First-principles data

- Co(CH₂CHCH₂)(CO)₃* dissociation to Co(CH₂CHCH)(CO)₃* and H* on the Co/Si-terminated CoSi(100) surface at a preadsorbed Cl coverage of 6.4 nm⁻², simulation cell of 1.56 nm² in the surface plane: harmonic transition-state theory on r2SCAN+rVV10//rev-vdW-DF2 (remark: the same calculation in rev-vdW-DF2 missed its lab check on clean surfaces' barriers; the surface itself rearranges; the energy of spin polarization is rev-vdW-DF2's; the layer rearranges into a higher form than its reference, and a lower one may exist; the barrier may be too high, as the path starts above the reactants' lowest state; the slab's lower magnetic state isn't used; may be too fast, as any rise to the separated fragments isn't counted) log10 k_fwd (s⁻¹) at 200 °C 7.1, log10 k_fwd (s⁻¹) at 300 °C 8.4, log10 k_fwd (s⁻¹) at 400 °C 9.4
- the aqueous conversion of [Cu(C6H5O3)(H2O)4]⁺ (octahedral, doublet, ligand bound by 1 carbonyl O and 1 phenolic O) to [Cu(C6H5O3)(H2O)2]⁺ (square planar, doublet, ligand bound by 1 carbonyl O and 1 phenolic O), balanced by liquid water; ligand, in any protonation state: maltolate: PBE0-D3(BJ)/SMD//B3LYP-D4 with no outer waters (remark: not checked against measurements) standard Gibbs energy change (ΔG°, 25 °C) -3.2 kJ/mol